First-principles data

1. Ga$_{2}$O$_{3}$ (gallium oxide) (Pbcn), -1% [001] uniaxial strain: GW (G0W0@r2SCAN) calculated E$_{g}$ (direct) 4.873 eV [measured: unstrained Ga2O3 (β, C2/m): smallest direct gap 4.9 eV (ARPES)]
2. Ga$_{2}$Al$_{2}$BP$_{5}$ (R3m): optB88-vdW effective mass of electrons 0.23 m_0
3. NaLiTe (F-43m): PBEsol lowest zone-center optical phonon frequency (negative if imaginary) 171.6 cm-1, mean electronic dielectric constant ε$_{∞}$ 4.665, direction-averaged n(0) 2.160, birefringence (n$_{e}$ − n$_{o}$) 0.000
4. K$_{2}$NaIrF$_{6}$ (Fm-3m): PBEsol ΔH$_{f}$ -2.27 eV atom⁻¹
5. Cd$_{2}$ScPd$_{2}$ (C2/m): r2SCAN atomic volume 17.9 Å^3/atom
6. SrSnS$_{3}$ (R-3c): PBEsol calculated E$_{g}$ (direct) 0.465 eV
7. SrScZn$_{2}$Ga$_{2}$ (P-3m1): r2SCAN density of states within about 0.2 eV of the Fermi energy 0.371 states/eV per atom, isotropically averaged Drude plasma energy 3.890 eV, intraband plasma frequency ω$_{p}$ (E ∥ ab) 4.198 eV, c-axis unscreened plasma energy 3.187 eV, ρ$_{0λ}$ averaged over transport directions 19.46 10⁻¹⁶ Ω m², resistivity–mean free path product in the basal plane 16.78 10⁻¹⁶ Ω m²
8. ZrRh$_{2}$Ag (P4/mmm): PET-OMat-S (machine-learned potential) bulk modulus K 169 GPa
9. Rb$_{2}$NbSeBr$_{3}$Cl$_{2}$ (Fmm2): r2SCAN highest phonon frequency at q = 0 for the cell used in the calculation 342.1 cm-1, excess enthalpy over a mechanical mixture of I4mm Rb$_{2}$NbSeCl$_{5}$ and I4mm Rb$_{2}$NbSeBr$_{5}$ -1.950 meV/atom
10. Sc$_{2}$InTe$_{2}$S$_{2}$ (C2/m): PBEsol ΔH$_{f}$ -1.19 eV atom⁻¹
11. BaMgPd$_{2}$Al$_{2}$ (P-3m1): HISS+SOC atomic volume 22.3 Å^3/atom
12. TaSi (Pnma), +0.5% [001] uniaxial strain: r2SCAN density of states within about 0.2 eV of the Fermi energy 0.464 states/eV per atom, energy difference ΔE with respect to the unstrained lattice 0.408 meV/atom, uniaxial tensile stress (negative in compression) 1.715 GPa